Computed values

formula; system; functional; remark; result
amorphous SiO2 with 4.1×10¹⁴ OH/cm²; "reaction O-[C5H13O2Si]* + Ru(EtCp)(dmpd) → O-Ru(EtCp)* + [C5H13O2Si]dmpd (Ru(EtCp)(dmpd) = (2,4-dimethylpentadienyl)(ethylcyclopentadienyl)ruthenium) at a full inhibitor layer of trimethoxy(propyl)silane (bound by Si(nPr)(OMe)3 + H* → SiC5H13O2* + CH4O; 2.8 per nm²), 1.45 nm² cell, gas at 10 Pa"; transition-state theory on HSE06-D3(BJ)//r2SCAN+rVV10; "not checked against measurements; a structure isn't fully relaxed; from a constrained structure, not a true saddle; one patch of a glass that a learned potential made; the final products' energy is unknown; the slab has a lower form; with estimated vibrations"; "log10 of the net rate per site in s⁻¹, ignoring competing reactions (150 °C) -63.8; log10 of the net rate per site in s⁻¹, ignoring competing reactions (250 °C) -52.0; log10 of the net rate per site in s⁻¹, ignoring competing reactions (350 °C) -43.9"
amorphous InGaZnO4 of low density (5.53 g/cm³); O atom (bonded to 3 In and 1 Zn at 1.98 to 2.32 Å), defect-free, quenched sample 4; DFT-r2SCAN; "such values missed their lab check; a learned potential made the glass"; "quadrupole coupling C_Q of ¹⁷O -2.46 MHz; field-gradient asymmetry η 0.49"